When an isolated 0.42 nm thick (111) slab of RuSi (Pm-3m, no. 221) (5 atomic layers, both faces Si-terminated, 300 K, current along [10-1]) is calculated with PBEsol + non-self-consistent spin-orbit coupling on rescaled r2SCAN geometries (remark: not checked against measurements), the ballistic conductance normalised to width is 4.73 G₀/nm, the Sharvin conductance per unit cross section G_Sh/A is 0.873 ×10¹⁵ S/m², the ballistic conductance per unit area normalised by its bulk value is 2.03 and the fraction of bulk conductivity at the same constant scattering time is 1.30.
We ran r2SCAN on an isolated 0.87 nm thick (111) slab of TiSi2 (Fddd, no. 70) (with a the shortest axis and c the longest, 14 atomic layers, both faces Si-terminated and cut 0.28 Å above the next Si layer, 300 K, current along [1-10]) (remark: not checked against measurements; partly reconstructed from the ideal cut) and found that its ballistic conductance normalised to width is 5.06 G₀/nm, its Sharvin conductance per unit cross section G_Sh/A is 0.451 ×10¹⁵ S/m², its ballistic conductance per unit area normalised by its bulk value is 0.726 and its fraction of bulk conductivity at the same constant scattering time is 0.379.
We ran RPBE on rescaled r2SCAN geometries on an isolated 1.23 nm thick (111) slab of CoSi2 (Fm-3m, no. 225) (12 atomic layers, both faces Si-terminated and cut 0.77 Å above the next Co layer, with 8.2 F atoms/nm² adsorbed in an ordered layer on the top face, 300 K, current along [1-21]) (remark: not checked against measurements) and found that its ballistic conductance per unit width at E − E_F = -0.2 eV is 12.0 G₀/nm, its ballistic conductance per unit width at E − E_F = -0.1 eV is 12.1 G₀/nm, its ballistic conductance per unit width at E − E_F = +0.1 eV is 9.81 G₀/nm and its ballistic conductance per unit width at E − E_F = +0.2 eV is 8.48 G₀/nm.
We ran PBEsol + non-self-consistent spin-orbit coupling on rescaled r2SCAN geometries on an isolated 0.88 nm thick (111) slab of Rh (Fm-3m, no. 225) (4 atomic layers, 300 K, current along [10-1]) (remark: not checked against measurements) and found that its ballistic conductance per unit width at E − E_F = -0.2 eV is 22.3 G₀/nm, its ballistic conductance per unit width at E − E_F = -0.1 eV is 21.7 G₀/nm, its ballistic conductance per unit width at E − E_F = +0.1 eV is 20.3 G₀/nm and its ballistic conductance per unit width at E − E_F = +0.2 eV is 19.8 G₀/nm.
When an isolated 1.11 nm thick (0001) slab of MoP (P-6m2, no. 187) (7 atomic layers, both faces Mo-terminated, with 5.5 F atoms/nm² adsorbed in an ordered layer on the top face, 300 K, current along [11-20]) is calculated with RPBE on rescaled r2SCAN geometries (remark: not checked against measurements; functionals differ widely on its moments), the ballistic conductance normalised to width is 7.92 G₀/nm, the Sharvin conductance per unit cross section G_Sh/A is 0.548 ×10¹⁵ S/m², the ballistic conductance per unit area normalised by its bulk value is 0.907, the fraction of bulk conductivity at the same constant scattering time is 0.371 and the ballistic conductance relative to the clean film along the same crystal direction is 0.858.
We ran RPBE on rescaled r2SCAN geometries on an isolated 0.64 nm thick (0001) slab of Ru (P63/mmc, no. 194) (3 atomic layers, with 7.9 F atoms/nm² adsorbed in an ordered layer on the top face, 300 K, current along [1-100]) (remark: not checked against measurements) and found that its ballistic conductance per unit width at E − E_F = -0.2 eV is 12.4 G₀/nm, its ballistic conductance per unit width at E − E_F = -0.1 eV is 12.1 G₀/nm, its ballistic conductance per unit width at E − E_F = +0.1 eV is 11.8 G₀/nm and its ballistic conductance per unit width at E − E_F = +0.2 eV is 11.8 G₀/nm.
When an isolated 0.24 nm thick (111) slab of Au (Fm-3m, no. 225) (1 atomic layer, 300 K, current along [1-21]) is calculated with RPBE on rescaled r2SCAN geometries (remark: not checked against measurements), the ballistic conductance per unit width at E − E_F = -0.2 eV is 2.69 G₀/nm, the ballistic conductance per unit width at E − E_F = -0.1 eV is 2.74 G₀/nm, the ballistic conductance per unit width at E − E_F = +0.1 eV is 2.82 G₀/nm and the ballistic conductance per unit width at E − E_F = +0.2 eV is 2.85 G₀/nm.
We ran PBEsol on rescaled r2SCAN geometries on an isolated 1.86 nm thick (111) slab of Cu (Fm-3m, no. 225) (9 atomic layers, with 9 H atoms/nm² adsorbed in an ordered layer on the top face, 300 K, current along [1-21]) (remark: not checked against measurements) and found that its ballistic conductance normalised to width is 21.5 G₀/nm, its Sharvin conductance per unit cross section G_Sh/A is 0.901 ×10¹⁵ S/m², its ballistic conductance per unit area normalised by its bulk value is 0.792, its fraction of bulk conductivity at the same constant scattering time is 0.590 and its ballistic conductance relative to the clean film along the same crystal direction is 0.811.
When an isolated 0.63 nm thick (110) slab of AlRh (Pm-3m, no. 221) (3 atomic layers, with 8 N atoms/nm² adsorbed in an ordered layer on the top face, 300 K, current along [1-10]) is calculated with RPBE on rescaled r2SCAN geometries (remark: not checked against measurements; functionals differ widely on its moments), the ballistic conductance per unit width at E − E_F = -0.2 eV is 5.62 G₀/nm, the ballistic conductance per unit width at E − E_F = -0.1 eV is 5.26 G₀/nm, the ballistic conductance per unit width at E − E_F = +0.1 eV is 3.85 G₀/nm and the ballistic conductance per unit width at E − E_F = +0.2 eV is 2.86 G₀/nm.
When an isolated 0.42 nm thick (110) slab of Pt (Fm-3m, no. 225) (3 atomic layers, 300 K, current along [1-10]) is calculated with PBEsol (remark: not checked against measurements), the ballistic conductance normalised to width is 9.75 G₀/nm, the Sharvin conductance per unit cross section G_Sh/A is 1.82 ×10¹⁵ S/m², the ballistic conductance per unit area normalised by its bulk value is 0.851, the fraction of bulk conductivity at the same constant scattering time is 0.901 and the majority-spin fraction of the ballistic conductance is 47 %.
We ran RPBE on rescaled r2SCAN geometries on an isolated 0.56 nm thick (001) slab of NiSi (Pnma, no. 62) (8 atomic layers, both faces Si-terminated and cut 0.59 Å above the next Ni layer, 300 K, current along [010]) (remark: not checked against measurements; a slightly lower magnetic state may exist) and found that its ballistic conductance per unit width at E − E_F = -0.2 eV is 5.00 G₀/nm, its ballistic conductance per unit width at E − E_F = -0.1 eV is 6.67 G₀/nm, its ballistic conductance per unit width at E − E_F = +0.1 eV is 6.31 G₀/nm and its ballistic conductance per unit width at E − E_F = +0.2 eV is 5.95 G₀/nm.
We ran r2SCAN on an isolated 1.07 nm thick (111) slab of AlNi (Pm-3m, no. 221) (13 atomic layers, both faces Al-terminated, 300 K, current along [1-21]) (remark: not checked against measurements) and found that its ballistic conductance normalised to width is 9.41 G₀/nm, its Sharvin conductance per unit cross section G_Sh/A is 0.679 ×10¹⁵ S/m², its ballistic conductance per unit area normalised by its bulk value is 0.648 and its fraction of bulk conductivity at the same constant scattering time is 0.675.
We ran PBEsol on rescaled r2SCAN geometries on a free-standing 0.75 nm thick (100) film of IrAl (Pm-3m) (5 atomic layers, both faces Al-terminated, 300 K, current along [010]) (remark: not checked against measurements) and found that its ballistic conductance normalised to width is 5.56 G₀/nm, its Sharvin conductance per unit cross section G_Sh/A is 0.576 ×10¹⁵ S/m², its ballistic conductance per unit area normalised by its bulk value is 1.68, its fraction of bulk conductivity at the same constant scattering time is 0.932 and its percentage of ballistic conductance from the spin channel that dominates transport is 50 %.
When an isolated 1.18 nm thick (001) slab of NbAs (I41md, no. 109) (8 atomic layers, unlike faces with the top one Nb-terminated, with 8.3 O atoms/nm² adsorbed in an ordered layer on the top face, 300 K, current along the more conductive in-plane <100> axis) is calculated with PBEsol + non-self-consistent spin-orbit coupling on rescaled r2SCAN geometries (remark: not checked against measurements), the ballistic conductance per unit width at E − E_F = -0.2 eV is 6.69 G₀/nm, the ballistic conductance per unit width at E − E_F = -0.1 eV is 6.10 G₀/nm, the ballistic conductance per unit width at E − E_F = +0.1 eV is 4.33 G₀/nm and the ballistic conductance per unit width at E − E_F = +0.2 eV is 4.56 G₀/nm.
We ran PBEsol + non-self-consistent spin-orbit coupling on rescaled r2SCAN geometries on a free-standing 1.71 nm thick (001) film of TaP (I41md) (12 atomic layers, unlike faces with the top one Ta-terminated, 300 K, current along the more conductive in-plane <100> axis) (remark: not checked against measurements; functionals differ widely on its moments) and found that its ballistic conductance normalised to width is 10.2 G₀/nm, its Sharvin conductance per unit cross section G_Sh/A is 0.467 ×10¹⁵ S/m², its ballistic conductance per unit area normalised by its bulk value is 13.1 and its fraction of bulk conductivity at the same constant scattering time is 10.7.
When a free-standing 0.43 nm thick (111) film of RuAl (Pm-3m) (5 atomic layers, both faces Al-terminated, 300 K, current along [10-1]) is calculated with PBEsol on rescaled r2SCAN geometries (remark: not checked against measurements; functionals differ widely on its moments), the ballistic conductance per unit width at E − E_F = -0.2 eV is 4.69 G₀/nm, the ballistic conductance per unit width at E − E_F = -0.1 eV is 4.30 G₀/nm, the ballistic conductance per unit width at E − E_F = +0.1 eV is 5.29 G₀/nm and the ballistic conductance per unit width at E − E_F = +0.2 eV is 5.69 G₀/nm.
We ran RPBE on rescaled r2SCAN geometries on a free-standing 3.07 nm thick (111) film of Al3Sc (Pm-3m) (13 atomic layers, with 3.5 N atoms/nm² adsorbed in an ordered layer on the top face, 300 K, current along [10-1]) (remark: not checked against measurements) and found that its ballistic conductance per unit width at E − E_F = -0.2 eV is 14.3 G₀/nm, its ballistic conductance per unit width at E − E_F = -0.1 eV is 13.8 G₀/nm, its ballistic conductance per unit width at E − E_F = +0.1 eV is 13.9 G₀/nm and its ballistic conductance per unit width at E − E_F = +0.2 eV is 14.0 G₀/nm.
We ran r2SCAN on an isolated 0.24 nm thick (111) slab of Ag (Fm-3m, no. 225) (1 atomic layer, 300 K, current along [10-1]) (remark: not checked against measurements) and found that its ballistic conductance normalised to width is 3.03 G₀/nm, its Sharvin conductance per unit cross section G_Sh/A is 0.989 ×10¹⁵ S/m², its ballistic conductance per unit area normalised by its bulk value is 1.09 and its fraction of bulk conductivity at the same constant scattering time is 1.14.
We ran RPBE on rescaled r2SCAN geometries on an isolated 0.21 nm thick (0001) slab of VSi2 (P6222, no. 180) (1 atomic layer, 300 K, current along [10-10]) (remark: not checked against measurements) and found that its ballistic conductance normalised to width is 3.39 G₀/nm, its Sharvin conductance per unit cross section G_Sh/A is 1.23 ×10¹⁵ S/m², its ballistic conductance per unit area normalised by its bulk value is 3.01, its fraction of bulk conductivity at the same constant scattering time is 9.75 and its majority-spin fraction of the ballistic conductance is 44 %.
We ran PBEsol on rescaled r2SCAN geometries on an isolated 0.46 nm thick (112) slab of TiAl3 (I4/mmm, no. 139) (D022 structure, 2 atomic layers, 300 K, current along [1-10]) (remark: not checked against measurements; functionals differ widely on its moments) and found that its ballistic conductance normalised to width is 2.28 G₀/nm, its Sharvin conductance per unit cross section G_Sh/A is 0.387 ×10¹⁵ S/m², its ballistic conductance per unit area normalised by its bulk value is 0.791 and its fraction of bulk conductivity at the same constant scattering time is 0.559.
We ran PBEsol on rescaled r2SCAN geometries on an isolated 3.11 nm thick (111) slab of Ir (Fm-3m, no. 225) (14 atomic layers, with 7.8 O atoms/nm² adsorbed in an ordered layer on the top face, 300 K, current along [1-21]) (remark: not checked against measurements) and found that its ballistic conductance per unit width at E − E_F = -0.2 eV is 59.0 G₀/nm, its ballistic conductance per unit width at E − E_F = -0.1 eV is 59.3 G₀/nm, its ballistic conductance per unit width at E − E_F = +0.1 eV is 58.2 G₀/nm and its ballistic conductance per unit width at E − E_F = +0.2 eV is 58.5 G₀/nm.
We ran r2SCAN on an isolated 0.22 nm thick (110) slab of Mo (Im-3m, no. 229) (1 atomic layer, 300 K, current along [001]) (remark: not checked against measurements; the relaxation wasn't fully converged; magnetic here, unlike the bulk, perhaps spuriously; functionals differ widely on its moments) and found that its ballistic conductance normalised to width is 8.31 G₀/nm, its Sharvin conductance per unit cross section G_Sh/A is 2.89 ×10¹⁵ S/m², its ballistic conductance per unit area normalised by its bulk value is 2.35, its fraction of bulk conductivity at the same constant scattering time is 2.07 and its majority-spin fraction of the ballistic conductance is 48 %.
We ran PBEsol on an isolated 0.52 nm thick (100) slab of Co (Fm-3m, no. 225) (3 atomic layers, 300 K, current along [001]) (remark: not checked against measurements) and found that its ballistic conductance per unit width at E − E_F = -0.2 eV is 11.0 G₀/nm, its ballistic conductance per unit width at E − E_F = -0.1 eV is 11.7 G₀/nm, its ballistic conductance per unit width at E − E_F = +0.1 eV is 13.2 G₀/nm and its ballistic conductance per unit width at E − E_F = +0.2 eV is 13.4 G₀/nm.
When an isolated 0.18 nm thick (010) slab of TiSi (Pnma, no. 62) (1 atomic layer, 300 K, current along [100]) is calculated with r2SCAN (remark: not checked against measurements; partly reconstructed from the ideal cut; magnetic here, unlike the bulk, perhaps spuriously; functionals differ widely on its moments), the ballistic conductance per unit width at E − E_F = -0.2 eV is 0.701 G₀/nm, the ballistic conductance per unit width at E − E_F = -0.1 eV is 0.384 G₀/nm, the ballistic conductance per unit width at E − E_F = +0.1 eV is 0.327 G₀/nm and the ballistic conductance per unit width at E − E_F = +0.2 eV is 1.44 G₀/nm.